Si0.5Ge0.5(100), with OH on each dimer's Si and H on its Ge, on alternate sides of the row, etch step (*Ge)(*GeH)(*Si)Si(OH) + HF(g) + HF(g) → (*Ge)(*GeH)(*Si)SiF + HF(g) + H2O(g) (HF replacing OH, with a second HF as the proton's relay), at a site where one Si atom starts bonded to O at 1.66, Si at 2.37, Ge at 2.39, Ge at 2.46 Å, 1.22 nm² cell; ωB97M-V//r²SCAN+rVV10 with a CCSD(T) cluster correction (remark: r2SCAN+rVV10 missed its lab check on barriers; one random arrangement of the alloy); activation energy E_a, referenced to the adsorbed state 0.89 eV; transition-state energy relative to the separated reactants -0.10 eV; reverse reaction barrier with the products still adsorbed 1.07 eV; overall activation energy with desorption included, taken as the largest climb from any state to a later one 0.89 eV
the reaction NH3* → NH2* + H* on Ir(111) precovered with 2.5 Me-amd per nm², 1.61 nm² cell, Me-amd: N,N'-dimethylacetamidinate; r²SCAN+rVV10//rev-vdW-DF2 (remark: not checked against measurements); reaction energy with each species adsorbed separately 0.11 eV